According to r2SCAN+rVV10, Pb5SnS5Te (P3m1) (-0.5% biaxial strain in the (0001) plane) has a ΔE vs. the undeformed cell of 0.348 meV atom⁻¹ and an average in-plane stress (σxx + σyy)/2 (tensile > 0) of -0.349 GPa.